Simulation summary

Fe on Si's site in diamond cubic Si (Fd-3m) (charge 0, spin 2, about Cs symmetry, nucleus: Si with 4 Si at 2.35 to 2.36 Å, 5.94 Å from the atom with the most spin, mean of 2 alike) was studied in HSE (remark: the isotropic part lacks core polarization), where its ²⁹Si A-tensor principal component of least magnitude equals -2.92 MHz, its intermediate-magnitude principal value of the ²⁹Si hyperfine tensor equals -3.03 MHz and its largest-magnitude principal component of A(²⁹Si) equals -4.99 MHz.